Calculated properties

Compound	Space group	Case	Theory	Remark	Result
Sr2CdI6	C2/m, #12	-	PET-OMat-S (machine-learned potential)	doubtful: it includes the strain energy of another functional's geometry	formation energy -1.45 eV/atom
YAl2B2N5	Imm2, #44	-	PET-OMat-S (machine-learned potential)	-	formation energy -0.93 eV/atom
beta-SeO2	Pmc21	+1.6% biaxial strain in the (001) plane, other dimensions held	GW (G₀W₀@r2SCAN)	-	computed Eg^dir 5.793 eV
Zr4BN3	Pm-3m, #221	-	r²SCAN	-	formation energy -1.71 eV/atom